rhombohedral Na<sub>3</sub>O(N<sub>3</sub>) (space group R-3m)
functional: vdW-DF-cx
density: 2.07 g/cm³
energy above competing phases: 44 meV/atom

monoclinic Li<sub>2</sub>SnO<sub>3</sub> (space group C2/m)
functional: r²SCAN
density: 5.03 g/cm³
energy above competing phases: -45 meV/atom
cohesive energy: 4.55 eV/atom
lab value: Li2SnO3 (β, C2/c): density 4.98 g/cm³ (single crystal, X-ray density, X-ray diffraction)

monoclinic In<sub>4</sub>Te<sub>4</sub>SeS (space group Pc)
functional: r2SCAN+rVV10
density: 5.37 g/cm³
energy above competing phases: 24 meV/atom
cohesive energy: 3.13 eV/atom

B2 HoZn
functional: r²SCAN
density: 8.70 g/cm³
energy above competing phases: -34 meV/atom
states at Fermi level: 0.95 per eV per atom

rhombohedral BaCN<sub>2</sub>
functional: r2SCAN+rVV10
density: 3.77 g/cm³
energy above competing phases: 77 meV/atom
cohesive energy: 5.80 eV/atom
lab value: BaCN2 (orthorhombic, Pn21a or Pnma): density 3.11 g/cm³ (single crystal, X-ray density, X-ray diffraction)

Sc2ReIn (space group P4/mmm)
functional: r²SCAN
density: 8.26 g/cm³
energy above competing phases: 130 meV/atom
states at Fermi level: 0.72 per eV per atom

orthorhombic AgTl<sub>3</sub>Bi (space group Amm2)
functional: r²SCAN
density: 10.90 g/cm³
energy above competing phases: 122 meV/atom
cohesive energy: 2.18 eV/atom
states at Fermi level: 0.44 per eV per atom

neodymium cobalt boride (NdCo2B2) (space group No. 14)
functional: r²SCAN
density: 7.56 g/cm³
energy above competing phases: 55 meV/atom
states at Fermi level: 0.44 per eV per atom